Computed values

Task: estimate the rev-vdW-DF2 result for monoclinic Zr₅Bi₅Se₁₆ (No. 8).
Answer: E_form -0.88 eV atom⁻¹

Q: What does r²SCAN+rVV10 give for monoclinic MgK₄O₃ (No. 4)?
A: The E_form is -1.65 eV atom⁻¹.

Q: What does r2SCAN give for rhombohedral ordered MgTe₀.₂₅Se₀.₇₅ (No. 166)?
A: The E_form is -1.32 eV atom⁻¹.

Q: What does r²SCAN+rVV10 give for orthorhombic Th₄Ge₃Bi (No. 63)?
A: The E_form is -0.78 eV atom⁻¹.

Task: estimate the r2SCAN result for Ce2Y (P6/mmm).
Answer: E_form 0.07 eV atom⁻¹

Q: What does r2SCAN give for monoclinic Ag₂₄Pd₁₁Sb (No. 8)?
A: The E_form is -0.07 eV atom⁻¹.

Task: estimate the r2SCAN result for rhombohedral MoTi₂B₄C (No. 160).
Answer: E_form -0.86 eV atom⁻¹

Task: estimate the r²SCAN+rVV10 result for monoclinic TiZrSr₂S₆ (No. 14).
Answer: E_form -2.00 eV atom⁻¹

Task: estimate the r2SCAN result for hexagonal Mo₇HgSi₁₄N₂₈ (No. 174).
Answer: E_form -1.06 eV atom⁻¹

Task: estimate the HSE06 result for orthorhombic TaZrN₃ (No. 62).
Answer: E_form -1.34 eV atom⁻¹

Task: estimate the r2SCAN result for hexagonal Al₃CoNbSc (No. 186).
Answer: E_form -0.44 eV atom⁻¹

Q: What does HSE06+D3 give for Ba2Sr2Cu2MgScO5TeSeF (P4/nmm)?
A: The E_form is -2.59 eV atom⁻¹.